Relaxed structures from a DFT study of interstitial Si at the Frank partial of vacancy type in Si (Fd-3m)

They can include metastable forms and reference structures, such as a clean host or a free molecule. Learned potentials proposed many of the starting structures, and made any amorphous part.

The defect in the dipole's cell (Si617), relaxed in r2SCAN:
617
Lattice="21.269 -20.057 -2.2998 19.0102 20.057 1.6686 0 0 15.3992" pbc="T T T"
Si 31.858 -7.054 -0.556
Si 34.032 -6.041 -0.582
Si 34.033 -3.64 -0.6
Si 36.275 -2.784 -0.604
Si 29.7 -3.236 -0.546
Si 29.914 -0.799 -0.54
Si 23.003 -13.384 -0.35
Si 23.032 -11.033 -0.359
Si 29.718 -10.602 -0.448
Si 25.263 -10.166 -0.391
Si 25.296 -7.809 -0.393
Si 20.736 -7.3 -0.358
Si 27.494 -6.812 -0.425
Si 20.728 -4.993 -0.36
Si 27.548 -4.437 -0.408
Si 16.342 -4.165 -0.35
Si 22.928 -4.221 -0.37
Si 18.594 -1.134 -0.389
Si 18.451 -17.272 -0.304
Si 20.721 -16.52 -0.324
Si 20.748 -14.17 -0.324
Si 16.191 -13.313 -0.279
Si 16.202 -10.951 -0.279
Si 18.483 -10.337 -0.319
Si 18.497 -8.02 -0.333
Si 14.019 -6.872 -0.287
Si 14.036 -4.539 -0.329
Si 22.732 -1.941 -0.31
Si 11.761 -9.701 -0.178
Si 11.73 -7.315 -0.153
Si 24.841 -1.134 -0.224
Si 24.907 1.136 -0.176
Si 7.358 -6.046 -0.076
Si 7.391 -3.63 -0.036
Si 9.661 -2.881 -0.043
Si 0.572 0.395 0.037
Si 27.203 1.341 -0.049
Si 2.819 -0.378 0.054
Si 7.312 0.44 0.137
Si 9.548 -0.346 0.245
Si 13.173 -1.361 1.265
Si 33.02 -0.429 1.28
Si 39.711 -0.378 1.328
Si 30.8 0.342 1.322
Si 37.47 0.399 1.32
Si 30.741 -6.372 1.403
Si 30.787 -3.961 1.385
Si 32.936 -2.874 1.351
Si 15.448 -1.136 1.413
Si 32.897 3.667 1.412
Si 32.927 6.088 1.437
Si 26.374 -13.263 1.543
Si 26.401 -10.889 1.529
Si 28.584 -9.898 1.49
Si 28.622 -7.514 1.488
Si 24.126 -7.142 1.534
Si 24.128 -4.814 1.542
Si 26.32 -3.867 1.518
Si 19.592 -1.922 1.549
Si 15.438 1.129 1.506
Si 30.631 2.915 1.457
Si 28.55 7.393 1.532
Si 28.519 9.77 1.544
Si 21.866 -17.286 1.598
Si 24.124 -16.49 1.583
Si 17.323 -14.119 1.637
Si 24.146 -14.128 1.571
Si 19.6 -13.42 1.605
Si 19.626 -11.081 1.6
Si 21.88 -10.316 1.569
Si 21.898 -7.984 1.562
Si 15.104 -7.746 1.633
Si 17.394 -7.241 1.593
Si 17.414 -4.944 1.575
Si 19.631 -4.228 1.565
Si 12.963 -3.648 1.593
Si 21.731 -1.151 1.604
Si 21.719 1.15 1.629
Si 17.545 1.953 1.565
Si 23.955 4.18 1.625
Si 26.261 4.551 1.583
Si 19.563 5.009 1.639
Si 26.271 6.894 1.584
Si 21.791 8.042 1.634
Si 21.803 10.361 1.641
Si 24.083 10.985 1.606
Si 24.095 13.347 1.625
Si 12.835 -10.639 1.728
Si 15.108 -10.09 1.652
Si 26.079 -1.577 1.689
Si 23.87 1.906 1.716
Si 17.364 4.23 1.658
Si 12.78 4.418 1.731
Si 12.808 6.794 1.749
Si 19.552 7.315 1.658
Si 14.996 7.806 1.706
Si 15.026 10.166 1.714
Si 17.253 11.044 1.683
Si 17.28 13.397 1.688
Si 19.535 14.189 1.666
Si 19.562 16.54 1.68
Si 21.835 17.296 1.668
Si 8.411 -6.985 1.836
Si 10.656 -6.361 1.796
Si 10.66 -3.944 1.84
Si 10.568 10.596 1.765
Si 3.975 -3.545 1.916
Si 6.246 -2.798 1.906
Si 10.697 3.144 1.931
Si 6.233 3.658 1.941
Si 6.244 6.051 1.913
Si 8.424 7.051 1.877
Si 6.194 -0.386 2.037
Si 27.714 0.126 1.961
Si 3.957 0.408 1.992
Si 3.996 2.801 1.955
Si 10.569 0.68 2.226
Si 29.688 -0.689 3.074
Si 12.614 -0.113 3.137
Si 36.346 -0.394 3.242
Si 34.125 0.407 3.211
Si 31.881 -7.087 3.319
Si 34.047 -6.057 3.279
Si 34.066 -3.661 3.272
Si 29.595 -3.166 3.26
Si 36.294 -2.79 3.255
Si 34.042 2.823 3.316
Si 36.308 3.574 3.295
Si 29.723 -10.612 3.408
Si 27.481 -6.808 3.416
Si 27.509 -4.432 3.424
Si 16.43 -1.901 3.36
Si 14.239 1.583 3.433
Si 29.624 3.985 3.393
Si 29.625 6.407 3.421
Si 31.869 7.03 3.375
Si 18.441 -17.275 3.546
Si 20.714 -16.522 3.526
Si 20.744 -14.172 3.525
Si 23 -13.386 3.498
Si 23.029 -11.034 3.489
Si 18.479 -10.342 3.529
Si 25.259 -10.165 3.457
Si 18.493 -8.024 3.515
Si 25.289 -7.807 3.453
Si 20.732 -7.301 3.489
Si 20.722 -4.995 3.485
Si 14.029 -4.544 3.519
Si 16.333 -4.17 3.498
Si 22.923 -4.221 3.47
Si 22.742 -1.942 3.523
Si 18.565 -1.133 3.451
Si 18.536 1.166 3.494
Si 20.675 1.941 3.531
Si 27.316 3.677 3.527
Si 22.869 4.965 3.545
Si 25.177 7.775 3.51
Si 25.173 10.122 3.52
Si 27.443 10.688 3.48
Si 16.184 -13.321 3.569
Si 16.197 -10.958 3.569
Si 14.014 -6.877 3.562
Si 24.85 -1.12 3.592
Si 13.982 3.865 3.628
Si 20.652 4.246 3.558
Si 16.17 4.819 3.597
Si 16.165 7.146 3.62
Si 22.889 7.263 3.554
Si 18.39 7.996 3.591
Si 18.406 10.329 3.601
Si 13.884 10.887 3.644
Si 20.658 11.1 3.573
Si 13.907 13.266 3.64
Si 20.682 13.44 3.585
Si 16.135 14.138 3.618
Si 22.957 14.15 3.557
Si 16.153 16.502 3.619
Si 18.412 17.302 3.609
Si 11.758 -9.709 3.669
Si 11.726 -7.321 3.695
Si 24.829 1.147 3.677
Si 11.672 7.488 3.686
Si 11.707 9.879 3.684
Si 7.357 -6.043 3.775
Si 7.391 -3.628 3.815
Si 9.662 -2.88 3.807
Si 27.106 1.382 3.786
Si 9.565 6.319 3.8
Si 2.819 -0.38 3.909
Si 0.573 0.394 3.895
Si 7.369 2.874 3.868
Si 9.552 3.889 3.85
Si 7.312 0.439 3.987
Si 9.549 -0.346 4.094
Si 30.731 0.361 4.992
Si 13.182 -1.361 5.122
Si 32.968 -0.427 5.085
Si 30.727 -6.337 5.23
Si 30.737 -3.903 5.188
Si 32.913 -2.869 5.182
Si 39.705 -0.379 5.186
Si 37.46 0.397 5.181
Si 28.582 -9.891 5.334
Si 28.618 -7.503 5.328
Si 15.459 -1.136 5.276
Si 30.615 2.906 5.274
Si 32.885 3.654 5.253
Si 32.919 6.076 5.283
Si 21.863 -17.286 5.447
Si 24.122 -16.49 5.431
Si 24.145 -14.128 5.419
Si 26.373 -13.261 5.391
Si 19.621 -11.085 5.449
Si 26.4 -10.886 5.376
Si 21.875 -10.32 5.417
Si 21.891 -7.988 5.41
Si 17.389 -7.244 5.441
Si 24.118 -7.146 5.381
Si 17.407 -4.947 5.423
Si 24.109 -4.82 5.387
Si 19.622 -4.231 5.409
Si 26.297 -3.874 5.361
Si 12.966 -3.647 5.444
Si 19.566 -1.926 5.381
Si 21.697 -1.15 5.419
Si 15.445 1.128 5.365
Si 17.554 1.95 5.432
Si 26.238 4.587 5.434
Si 26.26 6.919 5.431
Si 28.552 7.358 5.362
Si 28.521 9.747 5.384
Si 24.078 10.997 5.448
Si 17.316 -14.124 5.486
Si 19.594 -13.424 5.454
Si 15.105 -10.094 5.5
Si 15.101 -7.749 5.481
Si 26.044 -1.587 5.519
Si 21.654 1.151 5.468
Si 23.781 1.927 5.548
Si 17.364 4.228 5.511
Si 23.936 4.195 5.472
Si 19.563 5.006 5.493
Si 19.551 7.313 5.51
Si 21.789 8.039 5.487
Si 21.801 10.36 5.492
Si 17.255 11.043 5.533
Si 17.282 13.396 5.538
Si 24.092 13.355 5.471
Si 19.536 14.188 5.517
Si 19.562 16.538 5.531
Si 21.835 17.294 5.52
Si 12.832 -10.643 5.575
Si 10.658 -6.359 5.643
Si 12.782 4.414 5.579
Si 12.81 6.791 5.595
Si 14.998 7.805 5.555
Si 15.028 10.166 5.562
Si 10.579 10.573 5.629
Si 8.415 -6.988 5.682
Si 10.662 -3.942 5.69
Si 27.694 0.094 5.697
Si 8.426 7.044 5.73
Si 3.976 -3.549 5.769
Si 6.246 -2.799 5.757
Si 3.958 0.407 5.844
Si 3.998 2.799 5.806
Si 10.698 3.142 5.78
Si 6.234 3.657 5.792
Si 6.245 6.049 5.764
Si 6.196 -0.387 5.888
Si 10.568 0.68 6.075
Si 29.692 -0.653 6.819
Si 12.612 -0.112 6.988
Si 31.877 -7.09 7.135
Si 34.04 -6.054 7.121
Si 34.044 -3.655 7.109
Si 29.581 -3.147 7.095
Si 36.278 -2.789 7.099
Si 36.296 -0.393 7.087
Si 34.048 0.399 7.055
Si 36.293 3.568 7.143
Si 29.721 -10.613 7.249
Si 16.459 -1.897 7.221
Si 34.019 2.818 7.165
Si 29.613 3.964 7.24
Si 31.862 7.024 7.22
Si 22.999 -13.386 7.346
Si 23.028 -11.034 7.337
Si 25.258 -10.165 7.304
Si 25.286 -7.806 7.298
Si 20.725 -7.306 7.337
Si 27.478 -6.804 7.259
Si 20.708 -5.002 7.333
Si 27.501 -4.425 7.261
Si 22.902 -4.229 7.313
Si 22.665 -1.955 7.345
Si 18.603 -1.135 7.321
Si 14.236 1.585 7.286
Si 29.619 6.392 7.268
Si 25.166 7.819 7.345
Si 27.447 10.682 7.322
Si 18.435 -17.273 7.391
Si 20.711 -16.523 7.373
Si 20.742 -14.172 7.373
Si 16.18 -13.321 7.417
Si 16.195 -10.958 7.418
Si 18.476 -10.344 7.378
Si 18.488 -8.026 7.363
Si 14.02 -6.871 7.411
Si 14.037 -4.538 7.37
Si 16.343 -4.165 7.351
Si 24.748 -1.125 7.381
Si 18.556 1.165 7.366
Si 26.994 1.399 7.429
Si 20.699 1.936 7.416
Si 27.297 3.695 7.352
Si 20.654 4.243 7.414
Si 16.17 4.82 7.449
Si 22.87 4.961 7.408
Si 22.89 7.262 7.409
Si 18.391 7.996 7.444
Si 25.167 10.151 7.362
Si 20.659 11.1 7.425
Si 20.683 13.439 7.436
Si 22.959 14.145 7.411
Si 11.764 -9.698 7.515
Si 11.73 -7.313 7.543
Si 24.737 1.142 7.482
Si 13.982 3.868 7.48
Si 16.165 7.148 7.472
Si 11.678 7.473 7.538
Si 11.72 9.855 7.537
Si 18.406 10.328 7.453
Si 13.89 10.879 7.498
Si 13.918 13.256 7.497
Si 16.142 14.135 7.471
Si 16.162 16.499 7.477
Si 18.417 17.301 7.464
Si 7.359 -6.047 7.623
Si 7.392 -3.63 7.664
Si 9.662 -2.881 7.657
Si 0.572 0.394 7.747
Si 7.37 2.872 7.718
Si 9.554 3.884 7.701
Si 9.568 6.311 7.651
Si 2.819 -0.381 7.76
Si 7.314 0.438 7.837
Si 9.549 -0.347 7.944
Si 30.661 0.34 8.827
Si 30.745 -3.962 8.991
Si 32.899 -2.878 9.033
Si 13.182 -1.362 8.969
Si 32.914 -0.433 8.959
Si 39.691 -0.377 9.029
Si 37.439 0.398 9.02
Si 30.736 -6.373 9.052
Si 15.459 -1.135 9.122
Si 30.591 2.898 9.147
Si 32.866 3.656 9.1
Si 32.914 6.079 9.13
Si 26.372 -13.264 9.238
Si 26.398 -10.89 9.222
Si 28.581 -9.898 9.178
Si 28.614 -7.514 9.166
Si 24.111 -7.152 9.227
Si 24.096 -4.826 9.228
Si 26.272 -3.878 9.188
Si 15.442 1.129 9.217
Si 26.23 4.676 9.231
Si 28.563 7.367 9.212
Si 28.529 9.754 9.232
Si 21.861 -17.286 9.294
Si 24.12 -16.491 9.279
Si 17.321 -14.114 9.334
Si 24.143 -14.129 9.268
Si 19.598 -13.42 9.302
Si 19.623 -11.082 9.297
Si 21.876 -10.32 9.266
Si 21.888 -7.99 9.257
Si 15.112 -7.736 9.331
Si 17.401 -7.233 9.293
Si 17.422 -4.936 9.277
Si 19.64 -4.221 9.268
Si 12.967 -3.648 9.294
Si 19.623 -1.915 9.258
Si 25.888 -1.61 9.313
Si 21.771 -1.148 9.316
Si 27.474 0.073 9.257
Si 17.551 1.95 9.287
Si 23.954 4.182 9.33
Si 19.566 5.006 9.347
Si 26.258 6.984 9.252
Si 21.792 8.042 9.339
Si 21.803 10.361 9.344
Si 24.083 10.988 9.31
Si 24.095 13.348 9.328
Si 12.843 -10.62 9.424
Si 15.117 -10.078 9.35
Si 21.727 1.155 9.35
Si 17.366 4.229 9.363
Si 12.782 4.414 9.433
Si 19.554 7.313 9.363
Si 14.998 7.805 9.409
Si 15.029 10.165 9.418
Si 17.256 11.042 9.386
Si 17.283 13.395 9.393
Si 19.538 14.188 9.369
Si 19.565 16.538 9.384
Si 21.837 17.293 9.372
Si 8.415 -6.989 9.531
Si 10.659 -6.361 9.494
Si 10.663 -3.943 9.54
Si 23.881 1.904 9.464
Si 12.811 6.789 9.452
Si 10.577 10.57 9.461
Si 3.977 -3.549 9.62
Si 6.248 -2.8 9.607
Si 10.698 3.142 9.632
Si 6.233 3.656 9.64
Si 6.244 6.048 9.612
Si 8.425 7.043 9.575
Si 6.196 -0.388 9.738
Si 3.96 0.407 9.693
Si 3.997 2.799 9.655
Si 10.568 0.679 9.925
Si 29.317 -0.965 10.263
Si 12.611 -0.114 10.836
Si 29.516 -3.293 10.867
Si 36.273 -2.781 10.948
Si 36.291 -0.385 10.935
Si 34.048 0.428 10.892
Si 31.865 -7.067 10.995
Si 34.033 -6.041 10.976
Si 34.039 -3.639 10.963
Si 27.168 1.587 11.004
Si 34.02 2.846 11.011
Si 36.297 3.577 10.991
Si 29.718 -10.604 11.101
Si 25.27 -7.827 11.146
Si 27.457 -6.844 11.099
Si 27.445 -4.486 11.097
Si 16.455 -1.897 11.066
Si 14.233 1.583 11.137
Si 27.317 3.856 11.123
Si 29.653 3.999 11.13
Si 29.646 6.418 11.125
Si 31.883 7.053 11.068
Si 18.437 -17.272 11.24
Si 20.711 -16.523 11.222
Si 20.741 -14.174 11.223
Si 22.997 -13.39 11.196
Si 23.023 -11.041 11.187
Si 18.498 -10.32 11.229
Si 25.252 -10.179 11.153
Si 18.508 -8.004 11.215
Si 20.746 -7.286 11.191
Si 20.74 -4.979 11.19
Si 14.038 -4.539 11.22
Si 16.344 -4.165 11.201
Si 22.944 -4.207 11.179
Si 18.596 -1.133 11.165
Si 18.562 1.166 11.213
Si 25.183 7.782 11.221
Si 25.176 10.125 11.228
Si 27.449 10.681 11.171
Si 16.219 -13.278 11.271
Si 16.219 -10.924 11.269
Si 14.021 -6.872 11.262
Si 22.796 -1.922 11.255
Si 24.92 -1.117 11.349
Si 20.708 1.935 11.265
Si 13.982 3.866 11.332
Si 20.663 4.242 11.266
Si 16.17 4.82 11.3
Si 22.88 4.961 11.255
Si 16.166 7.147 11.324
Si 22.897 7.261 11.258
Si 18.391 7.996 11.294
Si 18.407 10.328 11.304
Si 13.884 10.887 11.348
Si 20.66 11.1 11.276
Si 13.907 13.267 11.347
Si 20.684 13.439 11.287
Si 16.135 14.139 11.32
Si 22.96 14.145 11.262
Si 16.152 16.504 11.323
Si 18.41 17.302 11.311
Si 11.764 -9.701 11.369
Si 11.731 -7.315 11.395
Si 24.95 1.144 11.398
Si 11.673 7.485 11.388
Si 11.71 9.873 11.386
Si 7.36 -6.047 11.473
Si 7.393 -3.631 11.514
Si 9.662 -2.881 11.507
Si 9.565 6.317 11.501
Si 2.817 -0.38 11.605
Si 0.568 0.394 11.588
Si 7.369 2.873 11.568
Si 9.552 3.889 11.55
Si 7.313 0.439 11.686
Si 9.548 -0.347 11.793
Si 28.922 0.441 12.001
Si 30.721 -3.887 12.844
Si 13.181 -1.363 12.817
Si 32.95 -0.378 12.811
Si 30.715 -6.324 12.911
Si 32.885 -2.834 12.875
Si 39.698 -0.376 12.874
Si 37.45 0.4 12.863
Si 28.58 -9.886 13.032
Si 28.609 -7.496 13.021
Si 15.458 -1.136 12.969
Si 32.959 3.757 12.97
Si 32.962 6.15 12.984
Si 21.863 -17.285 13.144
Si 24.122 -16.49 13.13
Si 24.144 -14.128 13.119
Si 26.373 -13.26 13.09
Si 26.399 -10.885 13.075
Si 21.878 -10.323 13.119
Si 21.892 -7.993 13.113
Si 17.402 -7.232 13.143
Si 24.118 -7.167 13.087
Si 17.423 -4.936 13.126
Si 24.112 -4.847 13.099
Si 19.642 -4.221 13.116
Si 26.31 -3.949 13.088
Si 12.966 -3.649 13.143
Si 19.609 -1.916 13.097
Si 15.441 1.128 13.065
Si 17.55 1.95 13.131
Si 30.703 3.111 13.136
Si 26.266 4.567 13.132
Si 26.278 6.905 13.14
Si 28.563 7.374 13.064
Si 28.526 9.758 13.082
Si 17.328 -14.112 13.188
Si 19.603 -13.419 13.155
Si 19.626 -11.081 13.15
Si 15.119 -10.076 13.203
Si 15.112 -7.735 13.183
Si 21.751 -1.147 13.154
Si 30.876 0.679 13.213
Si 21.755 1.153 13.184
Si 17.367 4.229 13.212
Si 23.963 4.187 13.176
Si 19.567 5.007 13.194
Si 19.555 7.313 13.211
Si 21.794 8.04 13.188
Si 21.805 10.359 13.193
Si 17.253 11.045 13.233
Si 24.085 10.985 13.161
Si 24.096 13.347 13.178
Si 17.28 13.397 13.24
Si 19.535 14.189 13.217
Si 19.562 16.54 13.231
Si 21.835 17.294 13.22
Si 12.845 -10.621 13.28
Si 10.659 -6.361 13.345
Si 26.06 -1.683 13.301
Si 23.912 1.913 13.286
Si 12.778 4.418 13.281
Si 12.807 6.795 13.299
Si 14.995 7.807 13.256
Si 15.026 10.167 13.265
Si 10.571 10.587 13.318
Si 8.414 -6.988 13.383
Si 10.662 -3.943 13.39
Si 8.423 7.05 13.427
Si 3.976 -3.548 13.468
Si 6.247 -2.799 13.456
Si 3.958 0.409 13.54
Si 3.997 2.801 13.504
Si 10.696 3.144 13.481
Si 6.233 3.659 13.489
Si 6.244 6.051 13.462
Si 6.196 -0.387 13.586
Si 10.565 0.681 13.773
Si 27.87 -0.313 13.867
Si 12.606 -0.113 14.683
Si 36.329 -0.389 14.787
Si 34.099 0.417 14.754
Si 36.316 3.579 14.849
Si 16.453 -1.897 14.914
Si 34.05 2.84 14.872
Si 31.881 7.053 14.93
Si 14.227 1.585 14.981
Si 29.632 4.081 15.018
Si 29.624 6.47 15
Si 27.448 10.683 15.023
Si 18.568 1.166 15.05
Si 20.716 1.936 15.094
Si 27.344 3.654 15.053
Si 20.664 4.243 15.111
Si 16.168 4.822 15.146
Si 22.882 4.961 15.102
Si 22.897 7.26 15.106
Si 25.185 7.774 15.069
Si 18.39 7.998 15.14
Si 25.177 10.12 15.075
Si 20.659 11.101 15.123
Si 20.683 13.44 15.135
Si 22.959 14.146 15.11
Si 13.98 3.868 15.178
Si 16.164 7.149 15.17
Si 11.671 7.487 15.238
Si 11.707 9.876 15.236
Si 18.406 10.33 15.151
Si 13.883 10.886 15.196
Si 13.907 13.265 15.193
Si 16.133 14.141 15.168
Si 16.151 16.505 15.169
Si 18.41 17.303 15.159
Si 9.564 6.319 15.35
Si 7.368 2.874 15.417
Si 9.551 3.89 15.4
